Simulation summary

At the DFT (LDA) level, the (11-20) InO3Sb surface (R3m, no. 160) (11.9 Å slab) (remark: doubtful: the cells may differ in a second way, such as a distortion that only some of them made, so their differences needn't come from the stated change) shows an ionization potential (IP) of 7.00 eV.

At the r2SCAN+D4 level, the (110) surface of Cd2ZnSSe2 (Cmc21) (18.6 Å film) shows an ionization potential (IP) of 5.72 eV.

According to DFT (LDA), a sheet of ScSb3Se4Te2 (Pm) (1 layer) (remark: doubtful) has an ionization potential (IP) of 4.90 eV.

According to rVV10, a free-standing 2D crystal of At2Sn (P63mc, no. 186) (3 ML) has an ionization potential (IP) of 5.45 eV.

At the DFT (r2SCAN) level, the (100) surface of Li2RaSnSe4 (I-42m) (10.7 Å film) shows an ionization potential (IP) of 6.13 eV.

At the DFT (LDA) level, the (11-20) F6GeSr surface (R-3m, no. 166) (10.7 Å slab) shows an ionization potential (IP) of 9.64 eV.

According to DFT (LDA), the (010) Mg2Pb2Se3Te surface (P1, no. 1) (10.4 Å slab) (remark: doubtful: the cell's symmetry or starting geometry may have kept it from a lower structure) has an ionization potential (IP) of 4.99 eV.

At the SOGGA level, the (010) surface of MnZnF4 (P21/c) (4.8 Å film) (remark: not the ground state) shows an ionization potential (IP) of 5.92 eV.

According to hybrid DFT (HSE06), the (010) CrF4Na2 surface (P21/c, no. 14) (18.7 Å slab) has an ionization potential (IP) of 4.28 eV.

According to DFT-PBEsol, the (100) O3SeSr surface (P21/m, no. 11) (8.4 Å slab) has an ionization potential (IP) of 5.34 eV.

According to DFT (r2SCAN), the (100) Ga4InSb5 surface (Imm2, no. 44) (8.8 Å slab) has an ionization potential (IP) of 4.75 eV.

At the BLYP level, the (101) surface of Cs2Ga3 (I4/mmm) (5.8 Å film) shows an ionization potential (IP) of 0.68 eV.

According to r2SCAN+D3(BJ)-ATM, the (010) AgInTe2 surface (Pna21, no. 33) (9.1 Å slab) has an ionization potential (IP) of 5.46 eV.

According to DFT (r2SCAN), the (110) surface of Hf2ZrCoCu2Al3 (Amm2) (3.7 Å film) has an ionization potential (IP) of 4.01 eV.

According to DFT-PBEsol, the (010) surface of RbInP (C2/m) (4.2 Å film) has an ionization potential (IP) of 2.08 eV.

At the DFT (r2SCAN) level, the (100) Br5InTl4 surface (I4/m, no. 87) (5.2 Å slab) shows an ionization potential (IP) of 5.48 eV.